Simulation summary

r²SCAN with semicore states predicts that non-crystalline In–Ga–Zn oxide with [In]:[Ga]:[Zn] = 1:3:2 (no defects) (remark: such values missed their lab check; a learned potential made the glass) has a mean size of the quadrupole coupling C_Q of ⁶⁷Zn (highest of 6 quenched samples) of 24.4 MHz, a scatter (1σ) of the mean size of the quadrupole coupling C_Q of ⁶⁷Zn (over 6 quenched samples) of 1.3 MHz, a mean size of the quadrupole coupling C_Q of ⁷¹Ga (mean over 6 quenched samples) of 17.5 MHz, a mean size of the quadrupole coupling C_Q of ⁷¹Ga (lowest of 6 quenched samples) of 15.6 MHz, a mean size of the quadrupole coupling C_Q of ⁷¹Ga (highest of 6 quenched samples) of 19.6 MHz and a scatter (1σ) of the mean size of the quadrupole coupling C_Q of ⁷¹Ga (over 6 quenched samples) of 1.4 MHz.